Calculated properties

Crystal	Space group	Method	Result
PrPd₄Ag	#216	r²SCAN	ρ(300 K) for 8 nm × 8 nm wire (r2SCAN, SOC-corrected where applicable) 44.5 uOhm cm; τ_Drude (300 K, r2SCAN, SOC-corrected where applicable) 10.4 fs; r2SCAN Ziman electron-phonon resistivity at 77 K, SOC-corrected where applicable 5.46 uOhm cm; r2SCAN plasma energy including any spin-orbit correction 4.25 eV; temperature coefficient of the phonon-limited resistivity at 300 K 0.345 % per K; r2SCAN electrical resistivity anisotropy ratio (max/min, including any SOC correction) 1.00
Pd₅P₂	#15	r²SCAN	ρ(300 K) for 8 nm × 8 nm wire (r2SCAN, SOC-corrected where applicable) 100.3 uOhm cm; τ_Drude (300 K, r2SCAN, SOC-corrected where applicable) 8.4 fs; r2SCAN Ziman electron-phonon resistivity at 77 K, SOC-corrected where applicable 15.67 uOhm cm; r2SCAN plasma energy including any spin-orbit correction 2.77 eV; temperature coefficient of the phonon-limited resistivity at 300 K (r2SCAN, with any spin-orbit correction) 0.350 % per K; r2SCAN electrical resistivity anisotropy ratio (max/min, including any SOC correction) 1.35
Ti6C2O	P42/mnm	r²SCAN	ρ(300 K) for 8 nm × 8 nm wire (r2SCAN, SOC-corrected where applicable) 37.7 uOhm cm; τ_Drude (300 K, r2SCAN, SOC-corrected where applicable) 12.9 fs; r2SCAN Ziman electron-phonon resistivity at 77 K, SOC-corrected where applicable 2.96 uOhm cm; r2SCAN plasma energy including any spin-orbit correction 3.09 eV; temperature coefficient of the phonon-limited resistivity at 300 K (r2SCAN, with any spin-orbit correction) 0.434 % per K; r2SCAN electrical resistivity anisotropy ratio (max/min, including any SOC correction) 1.84
GaZr₃N₂	#194	r²SCAN	ρ(300 K) for 8 nm × 8 nm wire (r2SCAN, SOC-corrected where applicable) 86.5 uOhm cm; τ_Drude (300 K, r2SCAN, SOC-corrected where applicable) 7.8 fs; resistivity due to phonon scattering at 77 K, calculated with Ziman's formula 7.63 uOhm cm; r2SCAN plasma energy including any spin-orbit correction 3.04 eV; temperature coefficient of the phonon-limited resistivity at 300 K (r2SCAN, with any spin-orbit correction) 0.408 % per K; r2SCAN electrical resistivity anisotropy ratio (max/min, including any SOC correction) 1.01
A15 Mo₃Ge	-	r²SCAN	ρ(300 K) for 8 nm × 8 nm wire (r2SCAN, SOC-corrected where applicable) 27.6 uOhm cm; τ_Drude (300 K, r2SCAN, SOC-corrected where applicable) 9.6 fs; r2SCAN Ziman electron-phonon resistivity at 77 K, SOC-corrected where applicable 1.72 uOhm cm; r2SCAN plasma energy including any spin-orbit correction 5.80 eV; temperature coefficient of the phonon-limited resistivity at 300 K (r2SCAN, with any spin-orbit correction) 0.379 % per K; r2SCAN electrical resistivity anisotropy ratio (max/min, including any SOC correction) 1.00
ordered Zr₀.₂₅Ti₀.₇₅N	#221	r²SCAN	ρ(300 K) for 8 nm × 8 nm wire (r2SCAN, SOC-corrected where applicable) 27.5 uOhm cm; τ_Drude (300 K, r2SCAN, SOC-corrected where applicable) 3.8 fs; resistivity due to phonon scattering at 77 K, calculated with Ziman's formula 2.31 uOhm cm; r2SCAN plasma energy including any spin-orbit correction 7.57 eV; temperature coefficient of the phonon-limited resistivity at 300 K (r2SCAN, with any spin-orbit correction) 0.409 % per K; r2SCAN electrical resistivity anisotropy ratio (max/min, including any SOC correction) 1.00
Sc4As3Se	Cmmm	r²SCAN	ρ(300 K) for 8 nm × 8 nm wire (r2SCAN, SOC-corrected where applicable) 32.2 uOhm cm; Drude scattering time τ at 300 K 20.3 fs; r2SCAN Ziman electron-phonon resistivity at 77 K, SOC-corrected where applicable 1.69 uOhm cm; Drude plasma frequency calculated with r2SCAN 3.83 eV; temperature coefficient of the phonon-limited resistivity at 300 K (r2SCAN, with any spin-orbit correction) 0.386 % per K; r2SCAN electrical resistivity anisotropy ratio (max/min, including any SOC correction) 1.03
TiNb₃Al₂C₂	#156	r²SCAN	ρ(300 K) for 8 nm × 8 nm wire (r2SCAN, SOC-corrected where applicable) 27.7 uOhm cm; Drude scattering time τ at 300 K 15.07 fs; r2SCAN Ziman electron-phonon resistivity at 77 K, SOC-corrected where applicable 2.01 uOhm cm; Drude plasma frequency calculated with r2SCAN 3.60 eV; temperature coefficient of the phonon-limited resistivity at 300 K (r2SCAN, with any spin-orbit correction) 0.432 % per K; r2SCAN electrical resistivity anisotropy ratio (max/min, including any SOC correction) 5.08